Calculated properties

α-cristobalite SiO2(101) with 4.9 single silanols per nm², reaction Ge-O-H* + SiH3(NiPr2) → Ge-O-SiH3* + HNiPr2 (next cycle's ligand exchange; following O-H* + GeCl4 → O-GeCl3* + HCl and then O-GeCl3* + H2O → O-GeCl2(OH)* + HCl and then O-GeCl2(OH)* + H2O → O-GeCl(OH)2* + HCl and then O-GeCl(OH)2* + H2O → O-Ge(OH)3* + HCl; the grafted Ge is bonded to one O of the surface), 1.63 nm² cell | rev-vdW-DF2//r2SCAN+rVV10 (remark: r2SCAN+rVV10 missed its lab check on barriers; a higher saddle may lie on the way; the saddle covers only a later part of the step; the saddle covers only part of the step) | reverse barrier (from the adsorbed products) 0.40 eV